Calculated properties

At the WC level, Pt2IBr3 (#1) (remark: doubtful: it includes the strain energy of another functional's geometry) shows an enthalpy of mixing ΔH_mix from the P21/c end members PtI2 and PtBr2 of 4.680 meV per atom.
At the PBEsol level, SnInSb (#186) (-1.2% strain applied along the [0001] axis) shows an atomic volume of 29 Å³ per atom.
At the r2SCAN level, wurtzite beryllium monoxide ((10-10) biaxial strain, ε = +2%) shows a theoretical E_g of 8.1 eV. In the lab, unstrained BeO (wurtzite, P63mc) shows a band gap of 10.59 eV.
At the PET-OMat-S (machine-learned potential) level, K2NiF4-type VSr2O4 ((001) biaxial strain, ε = +2%) shows a softest optical mode frequency at q = 0 (negative if unstable) of 83.77 cm⁻¹.
At the LDA level, RhLiSe2 (#166) (remark: without LO-TO splitting) shows a top zone-centre optical mode of 242 cm⁻¹.
According to HSE06, IrYSi3 (#107) has a formation energy of -0.9 eV per atom.
At the PBEsol level, PdTiGe (#189) shows a density of states within about 0.4 eV of the Fermi energy of 0.637 states/eV per atom.
According to PBEsol+SOC, HgCd3S2Te2 (#156) has a theoretical E_g of 0.0 eV.
At the r2SCAN level, BiOF (R-3m) shows a softest optical mode frequency at q = 0 (negative if unstable) of 52.63 cm⁻¹.
According to HISS, AlAg8 (#139) has a density of states within about 0.2 eV of the Fermi energy of 0.226 states/eV per atom.
According to PET-OMat-S (machine-learned potential), AlGaZr6 (#187) has a softest optical mode frequency at q = 0 (negative if unstable) of 97.18 cm⁻¹.
At the PBEsol level, Hg3CdSeTe3 (#160) shows a formation energy of -0.2 eV per atom.